crystal & space group & case & method & speed of sound (longitudinal, polycrystalline) [km s⁻¹] & speed of sound (shear waves, polycrystal) [km s⁻¹] & elastic Debye temperature θ$_D$ [K] \\
\hline
NaPbRhH$_6$ & F-43m & - & MACE-MPA-0 (machine-learned potential) & 3.244 & 1.481 & 220.1 \\
Ba2CdWO6 & Fm-3m & on the lattice of Ba2MnWO6 & MACE-MPA-0 (machine-learned potential) & 5.292 & 2.711 & 369.7 \\
Ca$_6$SnSiNF & F-43m & - & PET-MAD-S 1.6 (machine-learned potential) & 5.802 & 3.633 & 421.4 \\
TaNbWMo & F-43m & - & SevenNet-l3i5 (machine-learned potential) & 4.656 & 1.822 & 238.9 \\